At the r²SCAN level, Fe3Li2Ni9P3Si4 (space group P-6, no. 174) shows an energy relative to competing phases of 28 meV/atom and a DOS at EF of 0.35 per eV per atom.